| formula | symmetry | functional | colour CIELAB (L*) | colour CIELAB (a*) | colour CIELAB (b*) | colour CIELAB (C*) |
|---|---|---|---|---|---|---|
| YMg4Au2 | P4_2/mnm | r2SCAN | 88 | 1 | 9 | 9 |
| YSc2Ga9 | P4/mmm | r2SCAN | 87 | -2 | 0.00 | 2 |
| Ti2CSe | P63/mmc | r2SCAN | 70 | 2 | 11 | 11 |
| Ta4InGeC2 | P-6m2 | r2SCAN | 74 | 1 | 2 | 2 |
| La4InN | Cmcm | r2SCAN | 80 | 0.00 | 6 | 6 |
| MgHf2ZrN | P4/mmm | r2SCAN | 75 | 3 | -3 | 4 |
| TiNbMo4 | Cmmm | r2SCAN | 81 | 0.00 | -1 | 1 |
| Sc3ZrCo4 | P4/mmm | r2SCAN | 74 | 0.00 | -5 | 5 |